compound & space group & system & functional & remark & result \\
\hline
Zr2NiSi3 & Fmmm, no. 69 & neutral point defect Ni_Si (site 2 of 2), 24-atom cell, chemical potentials of the pure elements & LDA & doubtful: it includes the strain energy of another functional's geometry & formation energy 0.48 eV \\
CsRb4F5 & C2/m, no. 12 & - & GGA-PBEsol & - & shear modulus (Hill average) 13.51 GPa; Young's modulus (Hill average) 34.88 GPa; Poisson's ratio (Hill average) 0.291; longitudinal speed of sound in a polycrystal 3.333 km/s; transverse speed of sound in a polycrystal 1.809 km/s \\
TiCu2 & Cmcm, no. 63 & - & WC & - & density of states within about 0.4 eV of the Fermi level 0.602 states/eV per atom \\
CaYNi2As2 & P-3m1, no. 164 & - & r²SCAN & - & lattice constant a 4.011 Å; lattice constant c 8.049 Å \\